Computed values

The (201) surface of V3K2O8 in P4bm was studied in DFT (r2SCAN) (remark: may be polar), where its surface formation energy equals 0.53 J/m^2.
The (013) surface of Ni4SnGe3 in Imm2 (no spin) was studied in DFT (r2SCAN), where its surface formation energy equals 1.26 J/m^2.
Within DFT (r2SCAN), the (203) surface of ReWTi in P4mm is found to have a surface formation energy of 3.46 J/m^2.
Within DFT (r2SCAN), the (0001) surface of NiBa3O4 in R-3c is found to have a surface formation energy of 0.56 J/m^2.